Calculated properties

HSE06 gives a (101) slab of Nb₄NiP (niobium nickel phosphide) (space group P4/mcc) (slab thickness = 5.8 Å) a work function of 3.99 eV.
r2SCAN gives a (100) slab of La₂Ag₂O₅ (lanthanum silver oxide) (space group C2/m) (slab thickness = 6.1 Å) (remark: doubtful) a work function of 4.81 eV.